cubic hafnium(IV) nitride [I-43d, cubic]; PBEsol; static dielectric constant κ: 14.3; vs experiment: Hf3N4 (amorphous): static permittivity 30 (film, grown by atomic layer deposition)